Computed values

(101) tetragonal NiRh4 surface (I4/mmm, tetragonal), slab thickness = 7.9 Å
functional: PET-OMat-S (machine-learned potential)
E_surf: 2.31 J/m^2

L12 YPd3 (Pm-3m), (111) surface, 7.0 Å film
functional: DFT (PBEsol)
E_surf: 1.61 J/m^2

(110) cubic RuNbTa2 surface (Fm-3m, cubic), slab thickness = 9.0 Å
functional: HSE06 hybrid DFT
remark: doubtful: it includes the strain energy of another functional's geometry
E_surf: 2.76 J/m^2

(101) tetragonal Cd2GeSe4 surface (I-42m, tetragonal), slab thickness = 21.0 Å
functional: SCAN+rVV10
remark: doubtful: it includes the strain energy of another functional's geometry
E_surf: 0.34 J/m^2

(010) monoclinic Zr3HfS6 surface (C2/m, monoclinic), slab thickness = 16.0 Å
functional: HSE06 hybrid DFT
remark: doubtful: it includes the strain energy of another functional's geometry
E_surf: 0.66 J/m^2

(11-20) trigonal AlGaAs2 surface (P-3m1, trigonal), slab thickness = 5.6 Å
functional: r2SCAN meta-GGA
remark: doubtful: the cell's symmetry or starting geometry may have kept it from a lower structure
E_surf: 0.59 J/m^2

(101) tetragonal La2MgP2 surface (P4/mbm, tetragonal), slab thickness = 10.6 Å
functional: r2SCAN meta-GGA
E_surf: 1.43 J/m^2

(010) monoclinic LiSeAsS surface (Cm, monoclinic), slab thickness = 13.2 Å
functional: optB88-vdW
remark: doubtful: it includes the strain energy of another functional's geometry
E_surf: 0.34 J/m^2

(11-20) trigonal Ni2CoV3Si3 surface (P3m1, trigonal), slab thickness = 7.4 Å
functional: r2SCAN meta-GGA
E_surf: 1.83 J/m^2

(100) tetragonal Au5MgSr surface (I-4m2, tetragonal), slab thickness = 14.3 Å
functional: r2SCAN meta-GGA
E_surf: 0.96 J/m^2

Sn2SiGe2 (C2/m), (010) surface, 7.6 Å film
functional: r2SCAN meta-GGA
E_surf: 0.52 J/m^2

(311) body-centered cubic Ta surface, slab thickness = 3.5 Å
functional: vdW-DF2
remark: doubtful: it includes the strain energy of another functional's geometry
E_surf: 2.17 J/m^2
lab value: Ta (bcc, Im-3m): mean surface energy 2.8 J/m²